GaTeCl7 [P3] by rev-vdW-DF2 -> formation energy from the elements -0.96 eV/atom
LiF [P63/mmc] by HSE06 -> formation energy from the elements -2.96 eV/atom; vs measured: LiF (Fm-3m): formation enthalpy = -144.7 kcal/mol (298 K)
antiperovskite Ca3BiN by HSE06 -> computed direct band gap 1.05 eV, mass per unit volume 4.87 g cm⁻³, energy above the lowest-energy combination of other phases -135 meV atom⁻¹
antifluorite Cu2S by HSE06 -> computed band-gap energy 0.37 eV; vs measured: Cu2S (phase not stated): band gap = 1.2 eV (0 K)